First-principles data

bare TiN(100) slab, dicarbonyl(cyclopentadienyl)(ethyl)ruthenium adsorbed on a full inhibitor layer of acetylacetone (enol) (bound by Hacac → C5H7O2* + ½ H2; 3.4 per nm²), less one molecule per cell,, 1.78 nm² cell
functional: r2SCAN+rVV10
remark: its electronic state is in doubt
d(O_ads–Ti_surf), shortest: 3.47 Å
z(Ru, precursor) − z(top heavy atom, undisturbed layer): 2.1 Å
total Bader charge of the adsorbed molecule: -0.02 e